Calculated properties

SiO2 on Si0.75Ge0.25(001) strained to the silicon lattice, Si dangling bond (backed by two Si and one Ge, a centre of the Pb family) with P in place of the Si near the interface, d_int = 0.9 Å (in Si0.75Ge0.25, from interface #1) by r²SCAN (remark: one site in one model; not checked against measurements) -> passivation reaction energy (negative if exothermic) exchanging atoms with black P and Si (Fermi level at mid-gap of Si0.75Ge0.25) -1.53 eV
a Si dangling bond (backed by three Si) with P in place of the Si near the interface of Si2N2O on Si(001), 1.0 Å into the Si from interface 2 by HISS (remark: one site in one model; not checked against measurements) -> passivation reaction energy (negative if exothermic) exchanging atoms with black P and Si (Fermi level at mid-gap of Si) -1.23 eV